DFT results

r2SCAN+rVV10 predicts that VCo3Ga2 [Cmmm] has a net moment of 0.35 μB per atom. GGA-PBEsol gives Y2Fe4SiGe3 [Amm2] (remark: doubtful) a net moment of 0.17 μB per atom. GGA-PBEsol gives ScMnAu4 [P4/mmm] a net moment of 0.63 μB per atom. HSE12s gives VNi2Si2 [I4/mmm] a net moment of 0.43 μB per atom. WC predicts that Co2Si [Fm-3m] has a net moment of 0.11 μB per atom. r2SCAN+rVV10 gives MnIr2Ga [P4/mmm] a net moment of 1.00 μB per atom. r²SCAN gives Cu2SnSiO6 [Pmm2] (+2.25% shear deformation between [100] and [010]) (remark: not the ground state; doubtful: it relaxed to a cell whose proportions differ from the given one's by over 8%) a net moment of 0.20 μB per atom. HSE predicts that YMoGe [P4/nmm] has a net moment of 0.16 μB per atom. r²SCAN predicts that Cu2CdVS2Se2 [Fmm2] (cell parameters taken from Cu2CdSnS2Se2) has a net moment of 0.12 μB per atom. HSE gives VNb2Pt [P42/mmc] a net moment of 0.25 μB per atom. GGA-PBEsol predicts that Ag2ZnVTe4 [I-4] has a net moment of 0.12 μB per atom. SCAN gives Ti3Mg5 [Pmmm] (cell parameters taken from Ti3In5) a net moment of 0.52 μB per atom.